DFT (r2SCAN) gives O₈SnZn₆ [Fm-3m] a bulk modulus of 159 GPa.

DFT (r2SCAN) gives NbNd₃O₇ [Cmc2₁] a bulk modulus of 126 GPa.

DFT (r2SCAN) gives K2Sr2PbO5 [C2/m] a bulk modulus of 70 GPa.

DFT (r2SCAN) gives ErNb4C5 [P63/mmc] a bulk modulus of 267 GPa.